Computed values

- C₃Si₇ (space group Cm, No. 8): r2SCAN meta-GGA ΔE_f 0.12 eV atom⁻¹
- TiCu4 (space group I4/m), +4.5% biaxial strain in the (001) plane: mBEEF electronic DOS in a window of about ±0.2 eV centered on the Fermi energy 0.391 states/eV per atom